Within r²SCAN+rVV10 with HSE06 band edges, a trigonal tellurium(101̄0)/hexagonal KSnAs(101̄0) heterostructure is found to have a valence band offset Ev(Te) − Ev(KSnAs) of -0.39 eV and a conduction band offset Ec(Te) − Ec(KSnAs) of -0.84 eV. Within r²SCAN+rVV10 with HSE06 band edges, a cubic barium stannate (100)/palmierite-type barium orthovanadate (0001) heterostructure is found to have a valence band offset Ev(BaSnO₃) − Ev(Ba₃V₂O₈) of 0.90 eV and a conduction band offset Ec(BaSnO₃) − Ec(Ba₃V₂O₈) of -1.86 eV. a rhombohedral RbLuSe₂(101̄4)/hexagonal SrAs(101̄0) heterostructure was studied in r²SCAN+rVV10 with HSE06 band edges, where its valence band offset Ev(RbLuSe₂) − Ev(SrAs) equals -1.43 eV and its conduction band offset Ec(RbLuSe₂) − Ec(SrAs) equals 0.65 eV. a rhombohedral GST124(0001)/monoclinic yttrium tantalate (001) heterostructure was studied in r²SCAN+rVV10 with HSE06 band edges, where its valence band offset Ev(GeSb₂Te₄) − Ev(YTaO₄) equals 3.50 eV. Within r²SCAN+rVV10 with HSE06 band edges, a L-Mg₂NF(001)/B1 sodium iodide (100) heterostructure is found to have a valence band offset Ev(Mg₂NF) − Ev(NaI) of 1.53 eV and a conduction band offset Ec(Mg₂NF) − Ec(NaI) of 0.73 eV. Within r²SCAN+rVV10 with HSE06 band edges, a rock-salt cadmium oxide (100)/chalcopyrite silver aluminum telluride (101) heterostructure is found to have a valence band offset Ev(CdO) − Ev(AgAlTe₂) of -1.42 eV and a conduction band offset Ec(CdO) − Ec(AgAlTe₂) of -2.50 eV. I4/mcm RbN3(112) on I4/mmm Sm2O2Te(103) was studied in r²SCAN+rVV10 with HSE06 band edges (remark: 4f levels left out), where its valence band offset Ev(RbN₃) − Ev(Sm₂O₂Te) equals -2.88 eV and its conduction band offset Ec(RbN₃) − Ec(Sm₂O₂Te) equals 0.66 eV. Within r²SCAN+rVV10 with HSE06 band edges, an orthorhombic AlGaN₂(100) [wurtzite (11-20)]/orthorhombic zinc germanium nitride (010) heterostructure is found to have a valence band offset Ev(AlGaN₂) − Ev(ZnGeN₂) of -0.45 eV and a conduction band offset Ec(AlGaN₂) − Ec(ZnGeN₂) of 0.67 eV. Within HSE, a cubic indium phosphide (110)/tetragonal InGaP₂(100) [zincblende (110)] heterostructure (remark: not checked against measurements) is found to have a valence band offset Ev(InP) − Ev(InGaP₂) of 0.03 eV and a conduction band offset Ec(InP) − Ec(InGaP₂) of -0.38 eV. Within r²SCAN+rVV10 with HSE06 band edges, an orthorhombic arsenic pentoxide (100)/MoSi2-type OsAl₂(110) heterostructure is found to have a valence band offset Ev(As₂O₅) − Ev(OsAl₂) of -3.66 eV and a conduction band offset Ec(As₂O₅) − Ec(OsAl₂) of -0.91 eV. Within r²SCAN+rVV10 with HSE06 band edges, C2/m MgV2O6(001) on I41/amd ScVO4(101) is found to have a valence band offset Ev(MgV₂O₆) − Ev(ScVO₄) of -0.03 eV and a conduction band offset Ec(MgV₂O₆) − Ec(ScVO₄) of -0.19 eV. Within r²SCAN+rVV10 with HSE06 band edges, a cubic boron arsenide (110)/orthorhombic potassium peroxide (110) heterostructure is found to have a valence band offset Ev(BAs) − Ev(KO) of 0.37 eV and a conduction band offset Ec(BAs) − Ec(KO) of -2.11 eV. P21 Te2O5(100) on P63/mmc BN(0001) was studied in r²SCAN+rVV10 with HSE06 band edges, where its valence band offset Ev(Te₂O₅) − Ev(BN) equals -2.36 eV and its conduction band offset Ec(Te₂O₅) − Ec(BN) equals -4.54 eV. an orthorhombic AlInN₂(100) [wurtzite (11-20)]/monoclinic Gd₃BiO₃(100) heterostructure was studied in r²SCAN+rVV10 with HSE06 band edges (remark: 4f levels left out), where its valence band offset Ev(AlInN₂) − Ev(Gd₃BiO₃) equals -3.12 eV and its conduction band offset Ec(AlInN₂) − Ec(Gd₃BiO₃) equals -1.22 eV. P4/nmm LaCuOS(101) on R-3m CaGa2As2(10-14) was studied in r²SCAN+rVV10 with HSE06 band edges, where its valence band offset Ev(LaCuOS) − Ev(CaGa₂As₂) equals -2.05 eV and its conduction band offset Ec(LaCuOS) − Ec(CaGa₂As₂) equals 0.40 eV. a rhombohedral molybdenum disulfide (0001)/orthorhombic strontium bismuth tantalate (110) heterostructure was studied in r²SCAN+rVV10 with HSE06 band edges, where its valence band offset Ev(MoS₂) − Ev(SrBi₂Ta₂O₉) equals 1.32 eV and its conduction band offset Ec(MoS₂) − Ec(SrBi₂Ta₂O₉) equals -1.01 eV.